DFT results

## ordered Hf0.5Zr0.5SeS, isolated sheet
optB88-vdW results
remark: doubtful: it includes the strain energy of another functional's geometry
alloy formation energy referenced to the corresponding HfZrS4 and HfZrSe4 sheets: 0.611 meV atom⁻¹

## Ga6Te3SeS2, isolated sheet
DFT (PBE) results
alloy formation energy referenced to the corresponding Ga2TeSe and Ga2TeS sheets: 0.701 meV atom⁻¹

## CaZnC2O6 [R-3]
PBE0@PBE results
calculated energy gap: 7.02 eV

## AlPO4(100) [I-4], 10.1 Å thick
TPSS results
E_vac − E_CBM: 4.16 eV

## SnGeSb4Te8 [Cm], sheet, 1 layer
PBE+D3 results
remark: doubtful
ionization energy: 4.93 eV

## YInAl2O6 [R3]
DFT (PBE) results
polycrystalline P-wave velocity: 7.274 km/s
polycrystalline shear wave velocity: 3.822 km/s
elastic-constant Debye temperature T_D: 568.2 K

## CoNiTi2O6 [R3]
rigid-ion Morse (force field) results
remark: not the ground state
Voigt–Reuss–Hill shear modulus: 77.47 GPa
E_VRH: 201.0 GPa
frequency of the highest optical mode at Γ in the computed cell: 795.9 cm⁻¹
mixing enthalpy with respect to R-3 NiTiO3 and R-3 CoTiO3: 0.346 meV atom⁻¹
Poisson's ratio (Voigt–Reuss–Hill average): 0.297
polycrystalline P-wave velocity: 7.410 km/s

## SnGe2SSe2(11-20) [P3m1], 7.9 Å thick
DFT (PBEsol) results
ionization energy: 4.81 eV